At the HSE06-D3(BJ)//r2SCAN+rVV10 level, the reaction CH3* + H* → CH4(g) (recombinative desorption) at two neighbouring atoms of a step's edge (C-CH3 and C-H) on H-covered 4H-SiC(0001) with bilayer steps, apart from the reacting sites (slab model with a 2.62 nm² lateral cell) (remark: r2SCAN+rVV10 missed its lab check on barriers; a higher saddle may lie on the way; a spin crossing wasn't calculated; the saddle covers only part of the step) shows a ΔE‡ of 3.78 eV.
At the ωB97M-V//r2SCAN+rVV10 level, the reaction SiCl2(g) + H* → SiHCl2* (insertion in a surface bond) at a surface Si atom on hydrogen-passivated silicon (001) 2×1 surface at −1.5% strain parallel to the surface (slab model with a 2.29 nm² lateral cell) (remark: not checked against measurements) shows a ΔE‡ (from the adsorbed state) of 0.77 eV, an energy of the transition state above the separated reactants of 0.27 eV, an activation energy of the reverse reaction of 2.08 eV and an overall energy barrier (largest rise from any state to a later one) of 0.77 eV.